At the r2SCAN+rVV10 level, a shorted capacitor of polar (Pca21) Hf0.5Zr0.5O2 (001) between W(111) electrodes (8 cation planes thick, ordered alloy, bcc W strained to fit the film, abrupt single-domain model, polarization counted from cubic fluorite, at the interface that the polarization points away from) (remark: not checked against measurements; the electrode is strained by up to 6.7%) shows an area-normalised count of contacts from film zirconium to electrode tungsten of 8.8 per nm², a minimum distance between Zr in the film and W in the electrode of 3.46 Å and an average Zr–W contact length (Zr in the film, W in the electrode) of 3.69 Å. At the r2SCAN+rVV10 level, a shorted capacitor of polar (Pca21) Hf0.5Zr0.5O2 (111) between W-ended WN(0001) electrodes (6 cation planes thick, ordered alloy, NiAs-type WN strained to fit the film, abrupt single-domain model, polarization counted from cubic fluorite, at the interface that the polarization points toward) (remark: not checked against measurements) shows an area-normalised count of contacts from film zirconium to electrode tungsten of 17.7 per nm², a minimum distance between Zr in the film and W in the electrode of 3.07 Å and an average Zr–W contact length (Zr in the film, W in the electrode) of 3.45 Å. According to r2SCAN+rVV10, a shorted capacitor of polar (Pca21) Hf0.5Zr0.5O2 (001) on W(110) and under Mo(110) (8 cation planes thick, ordered alloy, bcc W and bcc Mo strained to fit the film, abrupt single-domain model, polarization counted from cubic fluorite, polarized toward the top interface, at the interface that the polarization points away from) (remark: not checked against measurements) has an area-normalised count of contacts from film zirconium to electrode tungsten of 13.9 per nm², a minimum distance between Zr in the film and W in the electrode of 2.93 Å and an average Zr–W contact length (Zr in the film, W in the electrode) of 3.41 Å.